DFT results

MnWS2Se2 (space group P-3m1) was studied in rev-vdW-DF2, where its mean atomic volume equals 18.7 Å³/atom.
Within r²SCAN, Ba3CoV2O9 (space group P-3m1) is found to have a net spin moment of 0.20 μ_B/atom.
Within r²SCAN, Sn7Ge5 (space group Cm) is found to have a formation energy of 0.24 eV atom⁻¹.
SrRuFeO6 (space group P-31c) (-4.5% biaxial strain in the (0001) plane) was studied in HSE06 (remark: doubtful: two programs disagree under PBEsol), where its max. atomic spin moment ms equals 2.614 μB and its E_strain equals 46.68 meV atom⁻¹.
Within PET-OMat-S (machine-learned potential), Fe7Ga (space group I4/mmm) is found to have a Voigt–Reuss–Hill shear modulus of 64.18 GPa, an E_VRH of 165.4 GPa, a second-order elastic constant C11 of 246.3 GPa, a second-order elastic constant C12 of 33.41 GPa, a second-order elastic constant C13 of 112.8 GPa and a second-order elastic constant C33 of 161.3 GPa.
Ga2SiSe (space group I-42d) (+4.5% [100]/[001] shear strain) was studied in LDA, where its calculated band-gap energy equals 0.64 eV.
Within MACE-MPA-0 (machine-learned potential), BaLaZnNbO6 (space group P1) (-2% uniaxial strain along [001]) is found to have a mean atomic volume of 13.8 Å³/atom.
MnOsSe2 (space group P-4m2) was studied in rev-vdW-DF2, where its calculated density equals 8.413 g/cc, its average nearest-neighbour interatomic distance equals 2.454 Å, its lattice parameter along the a axis equals 3.747 Å, its lattice parameter c equals 5.668 Å and its mean distance d_avg of the 8 nearest atoms from the Os site equals 2.552 Å.
Within PBEsol, wurtz-stannite MgCu2SiSe4 (+1.5% biaxial strain parallel to (010)) (remark: doubtful) is found to have a mh* (harmonic average over directions) of 0.359 m_e.
Within r2SCAN+rVV10, MoOs3 (space group Pmmn) is found to have a density of states N(E) averaged over approximately EF ± 0.2 eV of 0.753 states/eV per atom.
MgHg4S2Se3 (space group R3m) (-2.25% biaxial strain parallel to (0001)) was studied in PBEsol, where its mean atomic volume equals 26.3 Å³/atom.
Within evGW0@PBEsol, Ge2SiN4 (space group I-42d) (+2% uniaxial strain parallel to [001]) is found to have a calculated lowest direct band-gap energy E_dir of 4.614 eV and a median energy of optical transitions of 10.86 eV.
Within LDA, CrRu3 (space group Pm-3m) (+2.4% uniaxial strain along [001], other dimensions held) is found to have a density of states N(E) averaged over approximately EF ± 0.2 eV of 1.117 states/eV per atom and an average vF of 4.205 10⁵ m/s.
Nb2MoO6 (space group P-31m) (ordered P-31m structure with 67% unlike-atom pairs) was studied in r²SCAN, where its lattice parameter along the a axis equals 5.106 Å, its lattice parameter c equals 4.501 Å, its calculated density equals 6.172 g/cc and its average nearest-neighbour interatomic distance equals 2.018 Å.
ordered HgSe0.125Te0.875 (space group Pmm2) (+1.2% biaxial strain parallel to (001)) was studied in r²SCAN, where its longest Te bond length in the first coordination shell equals 2.867 Å and its out-of-plane strain ε⊥ for the (001) orientation equals -1.789 %.
Within PBEsol+DMFT, Li14MnCuO9 (space group P3) (+3% biaxial strain parallel to (0001)) is found to have a maximum dynamically screened moment of a d shell in the paramagnetic state of 4.724 μB and a maximum instantaneous local moment of a d shell of 4.751 μB.
BeHg3S2Se2 (space group R3m) was studied in PBEsol, where its Voigt–Reuss–Hill shear modulus equals 17.21 GPa, its E_VRH equals 47.02 GPa, its second-order elastic constant C11 equals 76.94 GPa, its second-order elastic constant C12 equals 42.53 GPa, its second-order elastic constant C13 equals 46.20 GPa and its second-order elastic constant C33 equals 116.0 GPa.
LaYO3 (space group Pm-3m) was studied in PBEsol, where its calculated band-gap energy equals 2.04 eV.
InAl3N2As2 (space group Cmm2) was studied in HSE06, where its calculated band-gap energy equals 0.00 eV.
Within LDA, CsGaCl3 (space group Pm-3m) (started as Pm-3m) is found to have a calculated band-gap energy of 0.00 eV.
LiPd2In (space group Fm-3m) (on the lattice of ZrPd2In) was studied in HSE06, where its density of states N(E) averaged over approximately EF ± 0.2 eV equals 0.363 states/eV per atom and its average vF equals 9.202 10⁵ m/s.
Sc6MgZnN2 (space group R32) was studied in r²SCAN (remark: doubtful: the average over energy may be far from the value at the Fermi level itself, and can even change the other way), where its density of states N(E) averaged over approximately EF ± 0.2 eV equals 0.629 states/eV per atom.
W2FeB2 (space group P4/mbm) (+1.5% uniaxial strain parallel to [001]) was studied in PBEsol, where its mean atomic volume equals 10.3 Å³/atom.
Within r²SCAN, VRe8 (space group I4/mmm) (remark: doubtful: it includes the strain energy of another functional's geometry) is found to have a formation energy of 0.10 eV atom⁻¹.